Calculated properties

| formula | symmetry | system | functional | remark | result |
|---|---|---|---|---|---|
| N4 Si3 | P6_3/m, no. 176 | cleavage fracture on (11-21) planes, β-Si3N4 structure type, cut between atomic planes spaced 0.52 Å, symmetric Si termination | r²SCAN | not checked against measurements | unrelaxed work of separation (both surfaces combined) 8.52 J/m2; ideal cleavage strength (rigid separation) 68.2 GPa; separation δ at maximum traction 0.56 Å; rigid separation energy per cut bond 4.19 eV |
| Ga2O3 | C2/m | cleavage on the (101) plane, β-gallia-type structure, axes b < c < a, β = 104°, a corrugated cut whose sides interlock by 1.27 Å, with Ga outermost on both sides | PBEsol on rescaled r²SCAN geometries | not checked against measurements; this cut was chosen for its relaxed work, and a flat one may break fewer bonds | unrelaxed work of separation (both surfaces combined) 5.28 J/m2; peak cohesive stress in unrelaxed cleavage, approximated by the stress at r2SCAN's peak-stress opening 42.2 GPa |
| CeO2 | Fm-3m | cleavage on the (311) plane, fluorite-type structure, cut between atomic planes 0.82 Å apart, with O outermost on both sides | r²SCAN | not checked against measurements | unrelaxed work of separation (both surfaces combined) 5.61 J/m2; ideal cleavage strength (rigid separation) 31.8 GPa; separation δ at maximum traction 0.64 Å; rigid separation energy per cut bond 0.78 eV |